Calculated properties

rhombohedral NiO [R-3m, #166], neutral oxygen vacancy, 28-atom cell / GGA-PBE / largest atomic spin magnetic moment: 1.351 μB